First-principles data

According to Stillinger-Weber (force field), Cd3Zn4Te7 in Cm has a lowest optical phonon at the zone centre (negative if imaginary) of 42.70 cm⁻¹.
According to EAM (force field), FePtNi4 in Cmmm has a lowest optical phonon at the zone centre (negative if imaginary) of 133.1 cm⁻¹.
According to SevenNet-0 (machine-learned potential), BaIrGa2 in Cmcm (remark: doubtful: it relaxed to a cell whose proportions differ from the given one's by over 8%) has a lowest optical phonon at the zone centre (negative if imaginary) of 39.38 cm⁻¹.
According to r²SCAN, PdNiCuSn in Pmmm (under +2.4% shear between [001] and [010]) has a lowest optical phonon at the zone centre (negative if imaginary) of 111.4 cm⁻¹.